{"formula": "Y4PdNi(001)", "sg": "#15", "case": "d_slab = 7.7 Å", "xc": "HSE06", "remark": "doubtful: it includes the strain energy of another functional's geometry", "specific surface energy [J/m²]": 1.03}
{"formula": "Sn4GeTe5", "sg": "I4", "case": "Pb substituting for Ge, 1 in 4", "xc": "HSE06", "computed widest band gap in the vicinity of the Fermi level [eV]": 0.910, "computed energy of the lowest unoccupied state relative to the highest occupied state [eV]": 0.910}
{"formula": "cubic zirconium pyrovanadate", "sg": "#205", "case": "substitutional yttrium impurity at the zirconium site (Y_Zr), 1-in-4 replacement", "experiment": "undoped ZrV2O7 (Pa-3): optical gap 2.05 eV (ceramic, 298 K, UV-vis absorption)", "xc": "HSE06", "computed widest band gap in the vicinity of the Fermi level [eV]": 3.955, "computed energy of the lowest unoccupied state relative to the highest occupied state [eV]": 0.000, "total spin magnetic moment of the cell [Bohr magnetons]": 1, "maximum spin magnetic moment on a single atom [Bohr magnetons]": 0.066}
{"formula": "La5Cu2Bi", "sg": "#140", "case": "substitutional tin impurity at the bismuth site (Sn_Bi), 1-in-4 replacement", "xc": "PBEsol", "density of states within about 0.4 eV of the Fermi energy [states/eV per atom]": 1.272}
{"formula": "LaYAsSb(11-20)", "sg": "#160", "case": "d_slab = 6.5 Å", "xc": "AM05", "VBM depth below vacuum [eV]": 3.29}
{"formula": "Ta2CN", "sg": "#187", "case": "neutral carbon antisite on the nitrogen site (C_N), 32-atom host supercell, chemical potentials taken from the elemental phases", "xc": "r²SCAN", "defect formation enthalpy ΔH_f [eV]": 2.05}
{"formula": "VPt2Pd", "sg": "#123", "case": "neutral vanadium antisite on the palladium site, 32 atoms per supercell", "xc": "r²SCAN", "average nearest-neighbor outward relaxation at the defect site [Å]": -0.021, "maximum displacement of a host atom from its unrelaxed position [Å]": 0.066}
{"formula": "MnCoPt4Ni8", "sg": "P-1", "xc": "r²SCAN", "formation energy from the elements [eV atom⁻¹]": -0.12}
{"formula": "cobalt metal", "case": "slab cut parallel to the (0001) plane, roughly 15 Å in thickness, outermost Co sites occupied by Ni", "xc": "r²SCAN", "density of states within about 0.2 eV of the Fermi energy [states/eV per atom]": 0.885, "spin polarization near E_F [%]": -65.06, "maximum spin magnetic moment on a single atom [Bohr magnetons]": 1.967}
{"formula": "ZrNi4Cu", "sg": "#216", "case": "neutral zirconium antisite on the copper site (Zr_Cu), 24-atom host supercell, chemical potentials taken from the elemental phases", "xc": "HSE06", "remark": "doubtful: it includes the strain energy of another functional's geometry", "defect formation enthalpy ΔH_f [eV]": -0.23}
{"formula": "HfTi3Bi2P2(11-20)", "sg": "#156", "case": "d_slab = 9.2 Å", "xc": "PBEsol", "specific surface energy [J/m²]": 1.64}
{"formula": "HgZn4SeTe4", "sg": "R3m", "case": "(11-20) surface, 4.3 Å film", "xc": "HSE06", "E_vac − E_CBM [eV]": 3.03}